Simulation summary

1. Pd2Sn4Sb [R-3m]: optB88-vdW density of states N(E) averaged over approximately E_F ± 0.4 eV 0.478 states/eV per atom
2. C2La3Si2 [I4/mmm, No. 139], (100) face, film 5.7 angstroms in thickness: DFT-LDA (remark: doubtful: it includes the strain energy of another functional's geometry) surface energy σ 1.43 J/m^2
3. Mo2C [P-31m]: DFT-LDA density of states N(E) averaged over approximately E_F ± 0.4 eV 0.697 states/eV per atom
4. C6Cr23 [Fm-3m, No. 225], Au incorporated on the Cr sublattice (AuCr) (4-fold site), site fraction 1/23: HSE06 hybrid DFT density of states N(E) averaged over approximately E_F ± 0.4 eV 0.525 states/eV per atom